Calculated properties

According to rVV10, K2Bi2O2SSe [P4mm] has a theoretical smallest direct gap of 0.897 eV.
According to r2SCAN, Ca3GeO [Imma, No. 74] (+1.5% biaxial strain parallel to (001)) has an energy relative to the unstrained cell of 4.145 meV/atom and a mean in-plane stress, positive in tension of 2.067 GPa.
At the r2SCAN level, iridium sulfide (Ir3S8) [R-3, No. 148] shows an energy of formation of -0.4 eV/atom.
At the PBEsol level, MgCdSSe [Pmm2, No. 25] (+1.6% biaxial strain parallel to (010)) shows a volume of 26 Å³/atom.
At the PBEsol+SOC level, EuAgTeF [P4/nmm, No. 129] (same cell size and shape as EuAgSeF) shows a net moment of 1.7 μB/atom.
At the r2SCAN level, Ca3SeC3 [P-6m2, No. 187] (uniaxial [0001] strain of -1.5%) shows a lowest optical phonon at the zone centre (negative if imaginary) of 88.37 cm⁻¹.
According to r2SCAN+D3(BJ), ZnSe2C2O6F6 [R-3] has a hole mass (harmonic mean over directions) of 2.641 m_e and a highest zone-centre vibration of the computed cell of 1180 cm⁻¹.
According to HSE06, Ca4N2ClI [P-6m2] (at 4 GPa) has a lowest optical phonon at the zone centre (negative if imaginary) of 71.54 cm⁻¹.